Crystal & Space group & System & Functional & Remark & Total formation energy of the relaxed residual defects [eV] \\
\hline
SiC & P6$_3$mc, No. 186 & C primary knock-on atom (PKA), single 27.1 eV recoil event, 4H structure, one of the nonequivalent lattice sites, 4-fold coordinated by Si, 192-atom simulation cell, T = 0 K, initial velocity along [-1 0.52 0.48 0.73] at 45° to a nearest-neighbor direction, aimed 0.9 Å wide of the Si atom 4.3 Å ahead & HSE06 on r2SCAN geometries & not checked against measurements; run without spin, though a magnetic state lies lower & 11.74 \\
Sb$_2$Te$_3$ & - & Sb primary knock-on atom (PKA), tetradymite structure, recoiling atom with 6 Te bonds, 140-atom supercell, 0 K, at the r2SCAN+rVV10 lattice, PKA moving along [-1 0.39 0.61 0.14], 19° from the nearest bond, trajectory line 1.0 Å from the Te atom 2.8 Å ahead, single trajectory, PKA energy 20.6 eV & RPBE on r2SCAN geometries & not checked against measurements & 0.90 \\
BN & F-43m & recoiling N atom, bonded to 4 B, 184-atom cell at 0 K, kicked along [-0.08 -1 -0.75], 33° from pointing at a bonded neighbour, on a line that passes 0.4 Å from the N atom 2.5 Å ahead, one trajectory after a recoil of 32.6 eV & r2SCAN & not checked against measurements & 14.61 \\
ordered In$_{0.5}$Ga$_{0.5}$As & - & Ga primary knock-on atom (PKA), ZB with CuAu ordering, 4 As nearest neighbours, 144-atom cell, 0 K, PKA direction [0.32 -1 -0.62], 23° off the nearest-neighbour bond, straight-line miss distance 1.0 Å at the As atom 2.3 Å ahead, single run at 24.8 eV & PBEsol on r2SCAN geometries & not checked against measurements & 4.97 \\
InGaZnO$_4$ & - & O primary knock-on atom (PKA), layered, Ga/Zn-ordered structure, axes b < a < c, bonded to 3 In and 1 Zn, 182-atom cell at 0 K, kicked about 3° off [010], 43° from pointing at a bonded neighbour, on a line that passes 0.2 Å from the O atom 3.3 Å ahead, one trajectory after a recoil of 14.3 eV & PBEsol on r2SCAN geometries & not checked against measurements; may depend on the k-points and the cell's size & 4.94 \\
MoS$_2$ & - & Mo primary knock-on atom (PKA), 2H polytype, 6-fold S-coordinated, 150-atom supercell at 0 K, r2SCAN+rVV10 lattice constants, recoil ~3° off a bond axis, pointing away from that neighbour, 42° from the nearest bond direction, 47° from the c axis, impact parameter 1.3 Å to the S atom 3.8 Å ahead, single trajectory at a 27.1 eV recoil & RPBE on r2SCAN geometries & not checked against measurements & 8.58 \\